Simulation summary

Calculations on a Pd(Cu) center in AgCu₂PS₄ (space group Pmn2₁, orthorhombic) (12.5% Pd-doped) with DFT-LDA (remark: doubtful) yield a total magnetic moment per cell of 0.280 Bohr magnetons and a maximum atom-resolved spin moment of 0.116 Bohr magnetons.

With DFT (PBEsol), we obtain for a W(Mo) center (14-fold site) in FeMo₃Nb₄ (space group Pmmm, orthorhombic) (1 out of 12) (remark: doubtful) a total magnetic moment per cell of 1.179 Bohr magnetons.

With DFT (PBEsol), we obtain for Cd substituting for Ga in alpha-Ga2O3 (space group R-3c) (1 in 28) a total magnetic moment per cell of 1 Bohr magnetons and a maximum atom-resolved spin moment of 0.108 Bohr magnetons.

With DFT (PBEsol), we obtain for an As(Se) center (next to 4 Zn) in HgSeTe₂Zn₂ (space group P3m1, trigonal) (1 out of 6) (remark: doubtful) a total magnetic moment per cell of 0.475 Bohr magnetons and a maximum atom-resolved spin moment of 0.050 Bohr magnetons.

Calculations on a neutral Va(O) center in Ac₂MnO₂Se₂ (space group P1̄, triclinic) (calculated in a cell of 28 atoms) with DFT (PBEsol) yield a total magnetic moment per cell of 0.000 Bohr magnetons and a maximum atom-resolved spin moment of 3.920 Bohr magnetons.

With sX-LDA, we obtain for a Br(Zn) center (site 1 of 2) in β-P₂Zn (1 out of 16) (remark: doubtful) a total magnetic moment per cell of 0.000 Bohr magnetons and a maximum atom-resolved spin moment of 0.000 Bohr magnetons.

With PBEsol+U, we obtain for vanadium on the chromium site (site 1 of 2) in Cr₃Mn₃O₈ (space group C2/m, monoclinic) (1 out of 6) (remark: not the ground state) a total magnetic moment per cell of 45 Bohr magnetons and a maximum atom-resolved spin moment of 4.624 Bohr magnetons.

Calculations on a Ni(Mo) center in scheelite-type BaMoO₄ (1 out of 4) with DFT (PBEsol) yield a total magnetic moment per cell of 4 Bohr magnetons and a maximum atom-resolved spin moment of 1.467 Bohr magnetons.